Crystal; Symmetry; System; Theory; Remark; Result
monoclinic V6C5; C2/m; neutral N interstitial, 33-atom cell; hybrid DFT (HSE06); -; near-Fermi-level density of states (DOS, window half-width ≈ 0.4 eV) 0.367 states/eV per atom
ScInAlN3; P2/m; neutral N-site vacancy (VN) (next to 1 Al, 3 In and 2 Sc), 48-atom supercell, referenced to the pure elements; DFT (r2SCAN); -; defect formation energy 2.93 eV
YSc2N3; Cmcm; Si substituting for N (next to 2 Sc and 3 Y), 1 in 18; hybrid DFT (HSE06); -; "a 11.85 angstrom; unit-cell parameter b 6.460 angstrom; unit-cell edge length c 4.745 angstrom; ⟨d_NN⟩ (dopant site, 5-fold coordination) 2.577 angstrom; ΔV_atom/V_atom 4.037 %"
YAgOSe; R-3m; -; r²SCAN+rVV10; -; ΔE_f -2.14 eV/atom
Y3Pd2Ga; P4/mmm; La substituting for Y (8-fold site), 1 in 12; DFT (r2SCAN); -; near-Fermi-level density of states (DOS, window half-width ≈ 0.4 eV) 0.565 states/eV per atom
Ta3Cu; Pm-3n; -; hybrid DFT (HSE06); -; near-Fermi-level density of states (DOS, window half-width ≈ 0.4 eV) 0.985 states/eV per atom
CaNiCN; P4/nmm; substitutional B impurity at the N site (BN), substitution level 1/8; SCAN; -; near-Fermi-level density of states (DOS, window half-width ≈ 0.4 eV) 0.321 states/eV per atom
Ta2MoO6 (001); P4_2/mnm; 12.8 Å thick film; r²SCAN+rVV10; -; work function φ 3.79 eV
TiTa2Ru4Al (110); P4/mmm; 10.9 Å thick film; DFT (PBEsol); -; near-Fermi-level density of states (DOS, window half-width ≈ 0.2 eV) 0.490 states/eV per atom
In4S3Se3; C2; -; DFT (PBEsol); -; "near-Fermi-level density of states (DOS, window half-width ≈ 0.2 eV) 0.124 states/eV per atom; Hill-averaged shear modulus G_H 19.82 GPa; aggregate Young's modulus Y (VRH) 54.39 GPa; polycrystalline Poisson's ratio ν (Hill average) 0.372; longitudinal sound velocity v_l (polycrystalline) 4.184 km s⁻¹; transverse elastic wave velocity in the polycrystal 1.889 km s⁻¹"
Au4Ag7Sb (110); C2/m; 11.2 Å thick film; PET-OMAD-S (machine-learned potential); -; γ_surf 1.08 J/m²
Sn5Ge7; P3m1; substitutional B impurity at the Ge site (BGe) (site 1 of 7), substitution level 1/21; DFT (PBEsol); doubtful; ΔE_sub 1.54 eV